Computed values

L10 AuAg, (100) plane strained biaxially by -0.5% by LDA (VWN) => density of states within about 0.2 eV of the Fermi level 0.249 states/eV per atom, mean Fermi velocity 11.28 10⁵ m/s